hybrid DFT (HSE06) run on polar orthorhombic (Pca21) HfO2 with Tm on 12.5% of the cation sites and compensating vacancies on 3.12% of the O sites, fully relaxed Hf28Tm4O62 supercell, one special quasi-random structure (remark: not checked against measurements) finished: mean optical permittivity = 4.30
HSE06 on r²SCAN geometries run on amorphous InGaZnO4 quenched at 3 K/ps, O atom (bonded to 1 In, 2 Ga and 1 Zn; 2.96 Å from the defect) at interstitial H (charge -1; as H on metal; nearest metals Zn at 1.6 Å, Zn at 1.8 Å, Ga at 2.8 Å, Ga at 3.0 Å and In at 3.1 Å) (remark: such values missed their lab check; a learned potential made the glass; usually not the lowest form at this charge) finished: quadrupole coupling C_Q of ¹⁷O = -4.33 MHz
DFT (r2SCAN) run on interstitial Sn in a-SiOₓ with stoichiometry parameter x = 1.5, total charge 0, sample mean over the set of cells (remark: the glass is a bond-switching model) finished: net spin moment (at the start of migration) = 1 μB, distance from Sn to its nearest atom (at the start of migration) = 2.33 Å, strain energy of the glass (at the start of migration) = 2.18 eV
ωB97M-V//ωB97X-D3(BJ) run on gaseous Ru(CO)(PMe3), name: carbonyl(trimethylphosphine)ruthenium (remark: a ground state's spin is unsure) finished: ground-state spin multiplicity = 1
transition-state theory with Eckart tunneling on PW6B95-D3(BJ)//ωB97X-D3(BJ) run on O-atom transfer OsO4(g) + CO(g) → OsO3(g) + CO2(g) (remark: the same calculation in ωB97M-V missed its lab check on rates; spin-contaminated) finished: log10 of the rate constant in cm³ molecule⁻¹ s⁻¹ (100 °C, high-pressure limit) = -33.4, log10 of the rate constant in cm³ molecule⁻¹ s⁻¹ (200 °C, high-pressure limit) = -29.0, log10 of the rate constant in cm³ molecule⁻¹ s⁻¹ (300 °C, high-pressure limit) = -26.0, log10 of the rate constant in cm³ molecule⁻¹ s⁻¹ (400 °C, high-pressure limit) = -23.9
r²SCAN-D4//ωB97X-D3(BJ) run on gas-phase dissociative ionization e⁻ + HNEtMe → C2H5 + NHMe⁺ (rearranged) + 2 e⁻, parent molecule: ethylmethylamine finished: thermochemical threshold energy at 0 K = 9.25 eV
HSE06-D3(BJ)//r²SCAN+rVV10 run on amorphous-phase AlOF, reaction Al* + 3 F* + 3 C2H6(g) → Al vacancy + Al(C2H5)3(g) + 3 HF(g) at a top Al atom (originally bonded to 4 F and 2 O), rebuilt surface, 1.39 nm² simulation cell (remark: r2SCAN+rVV10 missed its lab check on which materials etch; one site of one small amorphous model) finished: overall reaction energy per atom removed = 11.15 eV
r²SCAN+rVV10 run on F/Ge(111) at a coverage of one F on every top-layer Ge atom, etch step (*Ge)3GeF + HF(g) → (*Ge)2GeF2 + *GeH (HF breaking the Ge-Ge back bond), supercell cross-section 1.25 nm² finished: Ge-F distance at the transition state (a bond that the reaction forms) = 1.88 Å, Ge-H distance at the transition state (a bond that the reaction forms) = 1.77 Å, F-H distance at the transition state (a bond that the reaction breaks) = 1.20 Å, Ge-Ge distance at the transition state (a bond that the reaction breaks) = 3.08 Å, lower bound on the transition state's imaginary frequency = 768 cm-1
ωB97M-V/SMD//B3LYP-D4 with 12 explicit outer waters and a learned potential's vibrations run on the aqueous conversion of [Te(C6H5O7)(OH)4]⁻ (octahedral, singlet, ligand bound by 1 alcohol O and 1 carboxyl O, protonated at carboxyl O) to [TeO(C6H5O7)(OH)2]⁻ (octahedral, singlet, ligand bound by 1 alcohol O and 2 carboxyl O, protonated at carboxyl O), balanced by liquid water; ligand, in any protonation state: citrate (remark: not checked against measurements; unsure by about 10 kJ/mol) finished: standard Gibbs energy change at 25 °C = 6.0 kJ/mol
r²SCAN+rVV10 run on acetic acid adsorbed on bare C54-TiSi2(001), coverage 0.64 per nm², intact (remark: not checked against measurements; the thin slab distorts; the surface is metastable, as it has a lower form) finished: adsorption energy (negative if bound) = -2.24 eV
DFT (r2SCAN) run on HfO2 (monoclinic, (001) orientation) between TiN(111) electrode layers, O atom (bonded to 3 Hf at 2.03 to 2.57 Å and 1 Ti at 2.16 Å; 2.4 Å into the monoclinic HfO2(001) from the electrode's outer plane) in a stack (remark: one small model of the interface) finished: Bader charge of O (ground state) = -1.38 e, gain of electrons on the atom with a core hole (in the bands within about 1 eV of the Fermi level) = -0.01
HSE06 on r²SCAN geometries run on a-In–Ga–Zn–O with cation ratio In:Ga:Zn = 1:1:2, O atom (bonded to 2 Ga and 1 Zn; 2.66 Å from the defect) at an O vacancy (charge +2; the missing O was bonded to 2 In and 1 Ga; nearest metals In at 2.2 Å, Ga at 2.5 Å, In at 2.5 Å, Zn at 3.4 Å and In at 3.9 Å) (remark: such values missed their lab check; a learned potential made the glass; includes a lasting rearrangement of the glass) finished: quadrupole coupling C_Q of ¹⁷O = 5.10 MHz
r²SCAN+rVV10 run on α-cristobalite SiO2(101) with 4.9 single silanols per nm², reaction O-H* + Si(nPr)Cl3 → O-Si(nPr)Cl2* + HCl (first ligand exchange), 1.63 nm² cell (remark: this method missed its lab check on barriers; a higher saddle may lie on the way) finished: activation barrier (from the adsorbed state) = 0.80 eV, transition-state energy (relative to the separated reactants) = 0.19 eV, reverse barrier (from the adsorbed products) = 1.17 eV, overall barrier (largest rise from any state to a later one, desorption included) = 0.80 eV
LAK ΔSCF on r²SCAN geometries run on a-In–Ga–Zn–O with cation ratio In:Ga:Zn = 1:3:2, O atom (of a hydroxyl; neighbours Zn at 1.97 Å (which has 4 O), In at 2.11 Å (6 O); H at 0.984 Å; 0.98 Å from the defect) at interstitial H (charge +1; as a hydroxyl; nearest metals Zn at 2.5 Å, In at 2.7 Å, Zn at 2.8 Å, Ga at 3.0 Å and Zn at 3.0 Å) (remark: a learned potential made the glass; without the cell's charged background, about 0.2 eV higher per unit of positive charge) finished: core-level O 1s binding-energy shift (relative to its element's mean in the defect-free film) = 1.26 eV
B3LYP-D4/C-PCM with no outer waters run on aqueous C4H4NO2⁻, singlet; ligand, in any protonation state: succinimidate finished: zero-point energy = 205.7 kJ/mol
harmonic transition-state theory on optB88-vdW//rev-vdW-DF2 run on surface reaction cyclo[CH(SiCl3)CHCHCHCH](ads) → cyclo[CH(SiCl2)CHCHCHCH](ads) + Cl(ads) on CoSi(100) with mixed Co/Si termination (remark: the same calculation in rev-vdW-DF2 missed its lab check on barriers; DFT didn't follow the whole path) finished: log10 of the forward rate constant in s⁻¹ (200 °C) = 4.1, log10 of the forward rate constant in s⁻¹ (300 °C) = 5.5, log10 of the forward rate constant in s⁻¹ (400 °C) = 6.5, log10 of the backward rate constant in s⁻¹ (300 °C, per site at unit coverages) = -3.7, log10 of the reaction probability per collision from the gas (300 °C) = -0.2
transition-state theory on r²SCAN+rVV10 run on W(110) (clean surface), reaction Hf(OtBu)4 → C16H35HfO4* + H* (by C-H scission; Hf(OtBu)4 = tetrakis(tert-butoxo)hafnium) at a full inhibitor layer of ethanol (bound by EtOH → C2H5O* + ½ H2; 6.7 per nm²), less one molecule per cell,, supercell area 1.48 nm², p_gas = 10 Pa (remark: not checked against measurements; an unconfirmed saddle; the inhibitors move aside, over an unknown barrier; the reference layer relaxed to a lower form; with estimated vibrations) finished: Arrhenius activation energy of the reaction from the adsorbed state (250 °C) = 1.77 eV, log10 of the prefactor of the reaction from the adsorbed state in s⁻¹ (250 °C) = 9.7, log10 of the rate constant of the reaction from the adsorbed state in s⁻¹ (250 °C) = -7.3, log10 of the reverse rate constant in s⁻¹ (250 °C) = 5.8, log10 of the reaction probability per collision (250 °C) = -20.2
ωB97M-V//r²SCAN+rVV10 run on B2H6 on the 2×1 reconstructed Si(100) surface terminated by one Cl per dimer atom, molecularly adsorbed at 0.85 per nm² (remark: not checked against measurements) finished: adsorption energy (negative if bound) = -0.21 eV
B2GP-PLYP-D3(BJ)//ωB97X-D3(BJ) run on the gas-phase ion-pair formation e⁻ + TiCl3(StBu) → TiCl3⁻ + StBu⁺ (rearranged) + e⁻ (remark: not checked against measurements) finished: thermochemical threshold energy at 0 K = 7.42 eV
r²SCAN+rVV10 run on polar orthorhombic (Pca21) HfO2, (111) film at -1% biaxial strain, uniform polarization reversal with oxygen crossing the cation planes, through Pbcm (remark: this method missed its lab check; real films switch at far lower fields) finished: intrinsic coercive field from the path's steepest slope (forward) = 17.3 MV/cm, intrinsic coercive field from the path's steepest slope (backward) = 17.2 MV/cm
r²SCAN-D4//ωB97X-D3(BJ) run on the gas-phase dissociative ionization e⁻ + ZrCl3(NSi2H6) → ZrCl3⁺ + NSi2H6 + 2 e⁻ (remark: not checked against measurements) finished: thermochemical threshold energy at 0 K = 12.21 eV
a collision-limit estimate on ωB97M(2)//PBE0-D3(BJ) with Lindemann falloff run on the gas-phase reaction Al(CH3CH(CH2)CH3)F2 → Al(CH3CHCH2)F2 + CH3 (remark: not checked against measurements) finished: log10 of an upper bound on the rate constant in s⁻¹ (300 °C, in 100 Pa of N2) = -12.2
optB88-vdW//rev-vdW-DF2 run on reaction WF6* + SiI3* → WF5* + SiFI3* on the Si-terminated tetragonal WSi2(112) surface (remark: the same calculation in rev-vdW-DF2 missed its lab check; DFT didn't follow the whole path; further bonds break past the saddle) finished: activation barrier from the separately adsorbed reactants = 0.85 eV
RPBE on rescaled r²SCAN geometries run on Mo in Im-3m, free-standing 2.9 nm thick (110) film, 13 atomic layers, with 7.1 N atoms/nm² adsorbed in an ordered layer on the top face finished: density of states at the Fermi level (per atom of the conductor) = 0.643 states/(eV atom)